{"formula": "Cu2GaAlO4", "sg": "P-3m1", "xc": "RPBE", "calculated lowest direct bandgap [eV]": 1.808}
{"formula": "Pt4GeSi", "sg": "P-6", "xc": "MACE-MPA-0 (machine-learned potential)", "mean atomic volume [Å3/atom]": 15.3}